Simulation summary

2H-WS2, substitutional Na on the W site (Na(W)), at the chemical-potential limit giving the lowest formation energy, Δμ(Na) = -1.89 eV, Δμ(W) = -2.49 eV (elemental references) | r2SCAN+rVV10 with HSE06 band edges (remark: an unsure finite-size correction; not checked against measurements) | E_f(q = -3, EF = E_VBM) 7.27 eV